DFT results

We ran vdW-DF2 on Sn5C2Si3 (Imm2) and found that its mean atomic volume is 26 A^3/atom. We ran DFT-HSE06 on WNi8 (I4/mmm) (uniaxially strained by +2.4% along [100]) and found that its mean atomic volume is 11 A^3/atom. We ran SevenNet-0 (machine-learned potential) on Rb2NaTa3Se9 (P-3m1) (remark: without LO-TO splitting) and found that its maximum zone-center phonon frequency (no LO-TO splitting) is 218 cm⁻¹. When SrHOBr (P63mc) is calculated with optB88-vdW, the frequency of the lowest Γ-point optical mode (negative values denote imaginary frequencies) is 31.18 cm⁻¹. When YSc2Al2N5 (R3m) is calculated with LAK, the m_e* is 0.38 mₑ. We ran DFT-r2SCAN on Au2AlBO4 (I-4) (using the Ag2AlBO4 cell parameters) and found that its density of states within about 0.2 eV of the Fermi energy is 0.413 states/eV per atom. When Sb4S3Se2Te (P3m1) (uniaxially strained by -1.5% along [1-100]) is calculated with r2SCAN+D3(BJ), the E_strained − E_unstrained is 1.383 meV per atom and the uniaxial stress (tension positive) is -1.085 GPa. When Hg3Cd5S7Se (P3m1) (using the Hg3Zn5S7Se cell parameters) is calculated with DFT-PBEsol (remark: doubtful: the gap is so narrow that the bands may be inverted), the m_e* is 0.05 mₑ. When TiNi2Ga (P4/mmm) (+1.6% biaxial strain in the (001) plane) is calculated with DFT-r2SCAN, the density of states within about 0.2 eV of the Fermi energy is 0.779 states/eV per atom, the mean Fermi speed is 2.537 10⁵ m/s, the E_strained − E_unstrained is 4.600 meV per atom and the direction-averaged in-plane stress σ_ip (positive for tension) is 3.624 GPa. We ran PBEsol+DMFT on NbMo2O6 (P4_2/mnm) (+1.5% biaxial strain parallel to (100)) and found that its max. long-lived d moment (PM state) is 0.386 μ_B, its largest equal-time local magnetic moment of any d shell is 1.688 μ_B and its m*/m_band is 1.554. We ran TM on Ti4TaC5 (I4/m) (at 5 GPa) and found that its density of states within about 0.2 eV of the Fermi energy is 0.212 states/eV per atom. When PdIn5 (P4/mmm) (uniaxially strained by -0.75% along [110]) is calculated with DFT-r2SCAN, the mean atomic volume is 25 A^3/atom.